formula, system, functional, computed minimum direct band gap [eV]
rock-salt calcium telluride, "(001) in-plane biaxial strain of +2%, no out-of-plane cell relaxation", GW (G₀W₀@PBE), 4.011